formula  symmetry  case  method  remark  result
ordered W0.25Mo0.75S0.5Te1.5  Pm  neutral Mo vacancy defect (site 1 of 3), 24-atom cell  r2SCAN+D3(BJ)  -  average outward displacement of the defect's nearest neighbors 0.038 Å; maximum displacement of a host atom from its unrelaxed position 0.562 Å
MnK2GeF6  R-3  (10-10)-oriented surface, 5.2 Å film  HSE06  -  total magnetic moment per atom 0.50 μB per atom
ZnCoRhMn  F-43m  (110)-oriented surface, 6.1 Å film  PBEsol+DMFT  -  largest screened d-shell local moment in the paramagnetic phase 3.727 Bohr magnetons; max. d-shell μ_inst 3.851 Bohr magnetons
AuPd2Fe  P4/mmm  (110)-oriented surface, 3.9 Å film  r2SCAN  -  work function Φ 4.88 eV
AlGa3Te10  Cm  -  LDA  doubtful: it includes the strain energy of another functional's geometry  E_f -0.21 eV/atom
NbAlCa2O6  P21/c  (010)-oriented surface, 5.4 Å film  r2SCAN+D3(BJ)  -  ionization potential 5.22 eV
Pt2IrY3Mg3  P31m  neutral native Ir interstitial, 27-atom cell, from the pure elements  mBEEF  doubtful: it includes the strain energy of another functional's geometry  E_form 1.74 eV
ordered PbSnS1.5Te0.5  P-1  neutral antisite S on the Pb sublattice, 32-atom cell, from the pure elements  PET-OMAD-S (machine-learned potential)  -  E_form 1.83 eV
CaNd2Ni4Ga2  C2/m  -  MACE-MPA-0 (machine-learned potential)  -  bulk elastic modulus 76 GPa
Rh7Cr3  C2/m  (100)-oriented surface, 13.2 Å film  r2SCAN  not the ground state; doubtful  work function Φ 4.27 eV
Al7Ag5Y  C2  Cd replacing Al (next to 6 Ag, 7 Al and 1 Y), 1 in 14  HSE06  -  energy of substitution 0.03 eV
ε-iron monosilicide  -  In replacing Si, 1 in 16  PBEsol  -  total magnetic moment per cell 1.024 Bohr magnetons; largest on-site spin moment 0.209 Bohr magnetons
Al2RhIr  Fm-3m  (110)-oriented surface, 8.4 Å film  BEEF-vdW  doubtful: it includes the strain energy of another functional's geometry  surface energy σ 1.93 J/m2
Rh4Fe  I4/mmm  (101)-oriented surface, 7.9 Å film  BEEF-vdW  not the ground state  average DOS within approximately ±0.2 eV of the Fermi level 1.600 states/eV per atom; spin polarisation in the vicinity of the Fermi level -0.01 %; largest on-site spin moment 2.985 Bohr magnetons
ZnRh3La2P4  P-4m2  Li replacing Zn, 1 in 4  HSE06  -  energy of substitution -0.69 eV
LiNbO3-type ZnGeO3  R3c  -  SevenNet-l3i5+D3(BJ) (machine-learned potential)  -  volume 9.8 A^3/atom